Calculated properties

With r2SCAN meta-GGA, we obtain for Ga2SiSe (I-42d) a 4s-projected electron count per Ga site in the occupied bands of 1.1, a centroid of the occupied Ga 4s PDOS (E_VBM = 0) of -6.47 eV, a 4p-projected electron count per Ga site in the occupied bands of 1.8, a 3p-projected electron count per Si site in the occupied bands of 3.0, a centroid of the occupied Si 3p PDOS (E_VBM = 0) of -2.45 eV and a 4p-projected electron count per Se site in the occupied bands of 4.4.
With r²SCAN+U, we obtain for BaMnF5 (C2/c) an effective mass of holes in the c direction of 1.1 m_0 and a hole effective mass along b of 46 m_0.
With HSE06 hybrid DFT, we obtain for MnP3O9 (Cc) a calculated E_gap of 3.23 eV.
Calculations on PuWB4 (Pbam) with r2SCAN meta-GGA yield an average QTAIM atomic volume of Pu of 16.9 Å³, an average QTAIM atomic volume of W of 13.3 Å³ and an average QTAIM atomic volume of B of 8.5 Å³.
With r²SCAN shifted to the HSE06 gap, we obtain for Ba6Sn2N (P21/c) a principal refractive index at 589 nm (5° from a) of 2.94, a refractive index at 589 nm approximately along c* of 2.96 and an index of refraction along b at a wavelength of 589 nm of 2.81.
Calculations on V13Mn2 (P-1) with r2SCAN meta-GGA yield a volume per atom of 12.9 Å^3/atom.
With r²SCAN+rVV10, we obtain for Na2YSbTe4 (P2/m) a 5p-projected electron count per Te site in the occupied bands of 4.7 and a centroid of the occupied Te 5p PDOS (E_VBM = 0) of -1.97 eV.
Calculations on Zr2O (Pnnm) with r2SCAN meta-GGA yield a 4d-projected local density of states at the Fermi level per eV per zirconium atom of 0.48 and a 2p-projected local density of states at the Fermi level per eV per oxygen atom of 0.045.
Calculations on Zr2Cr4Co3C3 (C2/c) with r2SCAN meta-GGA yield an EFG tensor eigenvalue Vzz for Zr of 5.04 ×10²¹ V/m², a Zr-site field-gradient asymmetry parameter of 0.31, an unsigned quadrupole coupling constant (QCC) of Zr of 21.4 MHz and a highest NQR transition frequency for Zr of 6.31 MHz.
Calculations on TlCu6O8I (Fm-3m) with r2SCAN meta-GGA yield a μ_0M_s of 0.24 T and a spin polarisation at the Fermi level of 81 %.
Calculations on LiURuO6 (P-31c) with r²SCAN shifted to the HSE06 gap yield a zero-frequency electronic refractive index of 2.73, an ε∞ of 7.43, an index of refraction at 589 nm of 3.11, a static electronic birefringence of 0.184, a refractive-index anisotropy at 589 nm of 0.383 and a direct absorption onset at α = 1 μm⁻¹ of 2.44 eV.
With r²SCAN+rVV10, we obtain for CaPdCl6 (P-31c) a 4d-projected electron count per Pd site in the occupied bands of 8.2, a centroid of the occupied Pd 4d PDOS (E_VBM = 0) of -3.31 eV, a 3p-projected electron count per Cl site in the occupied bands of 5.4 and a centroid of the occupied Cl 3p PDOS (E_VBM = 0) of -1.36 eV.